First-principles data

We ran GGA-PBEsol on a (100)-oriented surface of Cr4Fe [C2/m, monoclinic] (film 11.5 angstroms in thickness) and found that its density of states within about 0.2 eV of the Fermi level is 1.134 states/eV per atom, its spin polarisation near the Fermi level is 24.17 % and its largest spin moment on one atom is 1.639 μB.
We ran HSE on substitutional Mg on the Sc site (site 2 of 2) in Sc2PbHfO6 [R3, rhombohedral] (1/8 substitution) (remark: doubtful: it includes the strain energy of another functional's geometry) and found that its substitution energy is 4.4 eV.